Simulation summary

Within r2SCAN, an interstitial H atom near the interface of a SiO₂ layer on Si(110) (1.5 Å into the Si from interface 1, bonded to 2 Si at charge +1, bonded to 1 Si at charge -1) (remark: one site in one model; one charge is only metastable; the same calculation in HSE06 missed its lab check) is found to have a (+1/0) charge transition level above the Si VBM of 0.99 eV.